## orthorhombic Nb4CoRh3 (space group Fmm2, #42)
DFT (r2SCAN) results
ΔH_f: -0.29 eV atom⁻¹

## RuSn (space group Pm-3m), neutral H interstitial, 32-atom cell
hybrid DFT (HSE06) results
remark: doubtful: the moment doesn't fit the electron count, so bands are partly filled on this k-mesh
calculated electronic gap between occupied and empty levels: 0.000 eV
total spin moment m_s of the cell: 0.500 Bohr magnetons
maximum local spin moment: 0.242 Bohr magnetons

## monoclinic Cd5S3Te2 (space group Cm, #8), neutral S_Cd defect (site 4 of 5), 30-atom cell, from the pure elements
DFT (PBEsol) results
E_form: 2.32 eV

## (110) tetragonal TiNi2Ga surface (space group P4/mmm, #123), 8.5 Å film
HSE12+SOC results
work function: 4.32 eV

## Nb5Te4 (space group I4/m), Y substituting for Nb (7-fold site), 1 in 15
DFT (PBEsol) results
average DOS within approximately ±0.4 eV of the Fermi level: 0.604 states/eV per atom

## trigonal AuCu7Sn8 (space group P-3m1, #164), neutral v_Cu defect (site 2 of 4), 48-atom cell
hybrid DFT (HSE06) results
average DOS within approximately ±0.4 eV of the Fermi level: 0.286 states/eV per atom

## B1 ZrN
DFT (r2SCAN) results
lattice parameter a: 4.588 angstrom
density: 7.239 g cm⁻³
⟨d_NN⟩: 2.294 angstrom
mean interatomic distance between zirconium and its 6 nearest neighbouring atoms: 2.294 angstrom
experimental value: a = 4.567 Å (NaCl type), density 7.3 g/cm³ (cubic, 293 K)

## rhombohedral V2CAs2 (space group R-3m, #166), atomically thin sheet, 1 layer
mBEEF results
average DOS within approximately ±0.2 eV of the Fermi level: 0.628 states/eV per atom

## (110) monoclinic PtNiSb4 surface (space group P2/m, #10), 9.5 Å film
WC results
remark: doubtful: it includes the strain energy of another functional's geometry
surface energy: 0.83 J m-2

## triclinic HfTa2Nb5N8 (space group P1, #1), neutral v_N defect (site 7 of 8), 32-atom cell, from the pure elements
r2SCAN+SOC results
remark: doubtful: it includes the strain energy of another functional's geometry
E_form: 3.29 eV

## Mn3SnGe2 (space group P6/mmm), Cd substituting for Sn, 1 in 6
DFT (r2SCAN) results
average DOS within approximately ±0.4 eV of the Fermi level: 0.511 states/eV per atom
DOS spin polarization near E_F: -27.53 %
total spin moment m_s of the cell: 41.45 Bohr magnetons
maximum local spin moment: 2.700 Bohr magnetons

## monoclinic MgZr3Ni8 (space group Cm, #8), neutral v_Zr defect (next to 3 Mg, 12 Ni and 1 Zr), 36-atom cell, from the pure elements
DFT (LDA) results
remark: doubtful: it includes the strain energy of another functional's geometry
E_form: 2.09 eV

## tetragonal HfRh4Zn2Al (space group P4/mmm, #123), Cd_Al defect, 1 in 4
r2SCAN+D3(BJ) results
average DOS within approximately ±0.4 eV of the Fermi level: 0.253 states/eV per atom

## trigonal Nb2C (space group P-3m1, #164), Y_Nb defect, 1 in 18
hybrid DFT (HSE06) results
average DOS within approximately ±0.4 eV of the Fermi level: 0.352 states/eV per atom

## cubic CrIr7 (space group Fm-3m, #225), Ni_Cr defect, 1 in 4
DFT (PBEsol) results
average DOS within approximately ±0.4 eV of the Fermi level: 0.911 states/eV per atom
DOS spin polarization near E_F: 7.43 %
maximum local spin moment: 1.474 Bohr magnetons

## monoclinic PdSnS4 (space group P2/m, #10), atomically thin sheet, 2 layers
HSE12s results
remark: doubtful: this k-mesh is coarse for a metal
E_vac − E_VBM: 7.00 eV

## La2Rh2In (space group P4/mbm)
hybrid DFT (HSE06) results
remark: doubtful
average DOS within approximately ±0.2 eV of the Fermi level: 0.432 states/eV per atom

## (101) tetragonal Ta4NbIr5 surface (space group P4/mmm, #123), 11.3 Å film
DFT (PBEsol) results
average DOS within approximately ±0.2 eV of the Fermi level: 0.811 states/eV per atom

## monoclinic Ag4Hg2SiGeS2Te6 (space group Cm, #8)
DFT (r2SCAN) results
average volume per atom: 29.6 A^3/atom

## La2MnRh3Sb4 (space group P-4m2), neutral Sb-on-Rh antisite (4-fold site), 30-atom cell
vdW-DF-C09 results
average DOS within approximately ±0.4 eV of the Fermi level: 0.539 states/eV per atom
DOS spin polarization near E_F: -22.02 %
total spin moment m_s of the cell: 10.3 Bohr magnetons
maximum local spin moment: 3.420 Bohr magnetons

## TlIn4I5 (space group R-3m), neutral In-on-I antisite (site 1 of 3), 30-atom cell, from the pure elements
PET-OMat-S (machine-learned potential) results
E_form: 2.74 eV

## tetragonal Sc4FeRh3 (space group I4/mmm, #139), neutral v_Rh defect (site 1 of 2), 32-atom cell, from the pure elements
MS-B86bl results
remark: doubtful: it includes the strain energy of another functional's geometry
E_form: 2.98 eV

## chalcopyrite-type CuPN2
N12-SX results
calculated largest energy gap near the Fermi level: 3.191 eV
calculated electronic gap between occupied and empty levels: 3.191 eV

## triclinic Pd3Bi2MnO8 (space group P-1, #2), Sn_Bi defect, 1 in 4
r2SCAN+rVV10 results
remark: doubtful: it includes the strain energy of another functional's geometry
substitution energy E_sub: 0.08 eV